{"formula": "bare Ge(100) in the p(2×2) buckled-dimer reconstruction", "case": "surface Ge atom (bonded to 3 Ge, and to C of the adsorbate; 0.5 Å below the adsorbate-free surface's top heavy atom; one of 2 alike) beside intact adsorbed thiophene, 0.78 nm⁻² coverage", "xc": "HSE06 ΔSCF on r²SCAN+rVV10 geometries", "remark": "its lab check passed, but had no case like this; a 3p hole stands in for the 3d one", "EB(Ge 3d5/2) (adsorbate-free surface E_vac = 0, calibrated to one experimental line) [eV]": 33.73, "ΔBE(Ge 3d5/2) vs. the substrate peak [eV]": -0.09}
{"formula": "gaseous HfCpBr3", "case": "name: tribromo(cyclopentadienyl)hafnium", "xc": "G0W0@ωB97X-D3(BJ)//ωB97X-D3(BJ)", "remark": "not checked against measurements", "IE of occupied level 13, numbered from the top with degenerate levels merged [eV]": 23.2, "IE of occupied level 14, numbered from the top with degenerate levels merged [eV]": 23.6, "IE of occupied level 15, numbered from the top with degenerate levels merged [eV]": 28.1}
{"formula": "β-Ga2O3", "sg": "C2/m", "case": "C on O's site next to Ti on Ga's site, charge +1, on the O site with 3 Ga at 1.84 to 1.94 Å and the Ga site with 6 O at 1.94 to 2.07 Å, atom: Ti with 5 O at 1.90 to 2.14 Å and 1 C at 2.04 Å, part of the defect", "xc": "r²SCAN ΔSCF", "remark": "such values missed their lab check, which had only other elements", "Ti 2p BE shift referenced to the titanium-on-gallium defect with charge +1 [eV]": -1.25, "Ti 2p initial-state CLS vs. Ti_Ga (q = +1) [eV]": -1.09, "final-state relaxation contribution to the Ti 2p BE shift (reference: Ti on the Ga sublattice at charge +1) [eV]": -0.16}
{"formula": "reaction Ir(EtCp)(chd)* → Ir(cyclo[CH2CHCHCHCHCH])(EtCp)* + H* on Ir(111) precovered with 5.6 CO per nm²", "case": "1.61 nm² cell, chd: 1,3-cyclohexadiene", "xc": "harmonic transition-state theory on rev-vdW-DF2", "remark": "this method missed its lab check on clean surfaces' barriers; any barrier to entering the layer is left out; may be too fast, as any rise to the separated fragments isn't counted", "log10 of the unblocked reaction probability per gas-surface encounter at 300 °C (no blocking by the layer)": -0.1}
{"formula": "amorphous 3:1:1 indium-gallium-zinc oxide", "case": "O atom (bonded to 3 In and 1 Zn; 2.58 Å from the defect) at an O vacancy holding one H (charge +1; as H on metal; the missing O was bonded to 4 In; nearest metals In at 2.1 Å, In at 2.2 Å, In at 2.6 Å, In at 2.6 Å and In at 3.7 Å)", "xc": "r2SCAN", "remark": "such values missed their lab check; a learned potential made the glass", "oxygen-17 quadrupolar coupling C_Q [MHz]": 2.65, "asymmetry parameter η of the electric field gradient tensor": 0.25}
{"formula": "monoclinic ZrO2", "sg": "P21/c", "case": "Mn on Zr's site, charge -2, spin 5/2, about C1 symmetry, nucleus: Mn with 7 O at 2.09 to 2.45 Å, part of the defect and with the most spin", "xc": "DD-PBE0 on HSE06 geometries", "local spin population from Voronoi analysis [electrons]": 4.647}
{"formula": "CH3N(CH)CH2 adsorbed on Al/Ru-terminated RuAl(110)", "xc": "rev-vdW-DF2", "q_ads (Bader) [e]": -0.24, "work function shift on adsorption at 1 adsorbate per 1.01 nm² [eV]": -0.99, "ω_max of the adsorbate (harmonic) [cm⁻¹]": 3039}
{"formula": "ceria (CeO2)", "sg": "#225", "case": "rhenium substitutional on cerium (Re_Ce)", "xc": "r²SCAN with HSE06 band edges", "remark": "such peaks were too low in GaN", "luminescence peak if a centre of charge +2 captures a hole radiatively [eV]": 1.60}
{"formula": "α-cristobalite SiO2(101) with 4.9 single silanols per nm²", "case": "band of the O-H stretch of hydrogen-bonded OH bonded to Si (one mode per cell) at the reacting site after the step O-HfCl3* + H2O2 → O-HfCl2(OOH)* + HCl (earlier: HfCl4 binds at O-H and loses Cl as HCl), 1.6 nm² cell", "xc": "rev-vdW-DF2", "remark": "such values missed their lab check in r2SCAN+rVV10; the product may have lower forms", "harmonic frequency ω [cm⁻¹]": 3400}
{"formula": "β-N4Si3", "case": "complex of a germanium substitutional on silicon and a germanium substitutional on silicon (Ge_Si–Ge_Si), q = -1, S = 1/2, approximately C1 symmetry", "xc": "DD-PBE0 on HSE06 geometries", "remark": "this charge is never the stable one", "N↑ − N↓ summed over all Ge atoms [electrons]": 0.35, "N↑ − N↓ summed over all N atoms [electrons]": 0.49, "N↑ − N↓ summed over all Si atoms [electrons]": 0.16}
{"formula": "Sb at the Σ5 (001) twist grain boundary in fcc Cu", "case": "substituting for Cu 1.1 Å from the boundary plane, one solute atom per 0.64 nm²", "xc": "r2SCAN", "remark": "this method missed its lab check", "segregation energy relative to a substitutional site in bulk Cu (negative = favorable segregation) [eV]": -0.57}
{"formula": "reaction of GaH2(C2H5) with H2 to form GaH3 and C2H6 in the gas phase", "xc": "ωB97M-V//ωB97X-D3(BJ)", "κ_Eck at 100 °C for the highest-lying TS": 7.1, "κ_Eck at 200 °C for the highest-lying TS": 2.8, "κ_Eck at 300 °C for the highest-lying TS": 2, "κ_Eck at 400 °C for the highest-lying TS": 1.6}
{"formula": "GaN (wurtzite), Cr content 4.17% of cation sites", "case": "relaxed lattice parameters and positions (zero stress), one Ga46Cr2N48 SQS, no configurational averaging", "xc": "r2SCAN", "remark": "the same calculation in HSE06 missed its lab check", "theoretical band-gap energy (counting any defect levels) [eV]": 0.60}
{"formula": "a-GeSe2", "case": "reaction Se-Se + CH3OH → Se-OCH3 + H-Se of one molecule with one Se-Se bond, at one 2.31 Å bond picked for a low product, with the attacked Se bonded to 1 Se and 1 Ge, and the leaving Se to 1 Se and 1 Ge at an angle of 108° to the bond, with the molecule beside it, before it reacts", "xc": "r²SCAN+rVV10", "remark": "a learned potential made the glass", "distance between the attacked and leaving Se atoms [angstrom]": 2.32, "distance between the attacked Se and the O of the molecule [angstrom]": 3.00, "internuclear distance r from the transferred H to the O of the attacking molecule [angstrom]": 0.97, "distance of the transferred hydrogen atom from the leaving selenium atom [angstrom]": 3.09}
{"formula": "transition state of the gas-phase protolysis TiCpCl3 + HCOOH → Ti(HCOO)Cl3 + CpH", "case": "on the singlet potential energy surface", "xc": "ωB97X-D3(BJ)", "Ti-C distance (breaking bond) [angstrom]": 2.37, "Ti–C Mayer BO (bond being broken)": 0.92, "H-O distance (breaking bond) [angstrom]": 1.26, "H–O Mayer BO (bond being broken)": 0.43, "Ti···O separation in the nascent bond [angstrom]": 1.97, "Mayer bond order of the forming Ti-O bond": 0.58}
{"formula": "rutile O2Ti", "sg": "#136", "case": "interstitial hydrogen atom (H_i), spin magnetic moments of 0 and 1 μB in charge states +1 and 0, respectively", "xc": "DD-r²SCAN", "remark": "depends on the cell's size; from an extrapolated curve; such values missed their lab check", "energy released on relaxing charge state 0 from the equilibrium geometry of charge state +1 to its own [eV]": 0.80, "Huang–Rhys factor in charge state 0, starting from the geometry of charge state +1": 22}
{"formula": "Si2H6 on clean monoclinic HfO2(001)", "case": "associative (non-dissociative) adsorption at 0.95 nm⁻²", "xc": "r²SCAN+rVV10", "remark": "the surface is metastable, as it has a lower form; at best metastable, as a reacted form is lower in r2SCAN+rVV10; a bond of the surface opens", "deformation energy of the surface [eV]": 1.37, "distortion energy of the adsorbate, E_dist,ads [eV]": 1.86, "interaction energy of the deformed adsorbate and surface [eV]": -4.93, "non-local dispersion part of the adsorption energy [eV]": -0.35}
{"formula": "Nb4N3", "sg": "I4/mmm", "case": "Ag on Nb's site, the lowest of the inequivalent sites", "xc": "RPBE on r²SCAN geometries", "remark": "not checked against measurements", "defect formation energy of dissolved Ag, chemical potentials fixed by bulk Ag and bulk Nb [eV]": 3.28}
{"formula": "wurtzite AlN", "case": "complex of a calcium substitutional on aluminum and a boron substitutional on aluminum (Ca_Al–B_Al), charge 0, spin 1/2, about Cs symmetry, nucleus: Al with 4 N at 1.88 to 1.90 Å, 4.59 Å from the atom with the most spin, mean of 2 alike", "xc": "HSE06", "remark": "the isotropic part lacks core polarization", "²⁷Al isotropic hyperfine coupling constant [MHz]": 3.23, "b(²⁷Al) = (A∥ − A_iso)/2 [MHz]": 1.14}
{"formula": "hexagonal La2O3", "sg": "#164", "case": "complex of an yttrium substitutional on lanthanum and a fluorine substitutional on oxygen (Y_La–F_O), global-minimum configuration found for each charge state", "xc": "HSE06", "remark": "not checked against measurements", "ε(+/-) − Ev [eV]": 5.01, "pressure dependence of the (+1/-1) level above EV, d(ET − EV)/dP [meV/GPa]": 32, "pressure coefficient of the depth of the (+1/-1) charge transition level below the conduction band edge [meV/GPa]": -27}
{"formula": "amorphous In-Zn oxide (In:Zn = 1:5)", "case": "O atom (neighbours Zn at 1.94 Å (which has 3 O), Zn at 1.98 Å (4 O), Zn at 2.05 Å (4 O), Zn at 2.25 Å (3 O); 2.91 Å from the defect) at an O vacancy (charge 0; the missing O was bonded to 1 In and 3 Zn; nearest metals Zn at 1.5 Å, Zn at 2.0 Å, Zn at 2.4 Å, In at 2.5 Å and Zn at 3.1 Å)", "xc": "LAK ΔSCF on r²SCAN geometries", "remark": "not checked against measurements; a learned potential made the glass", "core-electron binding energy shift ΔCEBE of O 1s from the O mean in the defect-free film [eV]": -0.39}
{"formula": "α-quartz GeO2", "sg": "P3121", "case": "Hf on Ge's site next to Si on Ge's site, charge 0, C1 symmetry, atom: the defect's Si, with 4 O as neighbours", "xc": "r2SCAN", "ωE (stiffest axis, all other atoms clamped) [cm⁻¹]": 707, "single-atom vibrational frequency along the axis of intermediate stiffness with all other atoms frozen [cm⁻¹]": 651, "lowest vibrational wavenumber from the single-atom partial Hessian (all other atoms frozen) [cm⁻¹]": 645}
{"formula": "substitutional S on Si sites at the (101) twin boundary of MnP-type NiSi", "case": "Si substitutional site, 2.6 Å off the boundary plane, 1 solute/1.01 nm²", "xc": "r2SCAN", "remark": "not checked against measurements", "segregation energy relative to a substitutional site in bulk NiSi (negative = favorable segregation) [eV]": -0.32}
{"formula": "Nb", "sg": "#229", "case": "dissolved Ag", "xc": "PBEsol on r²SCAN geometries", "remark": "the same calculation in r2SCAN missed its lab check", "equilibrium activation energy for diffusion by the interstitial mechanism, relative to its most stable site [eV]": 4.15}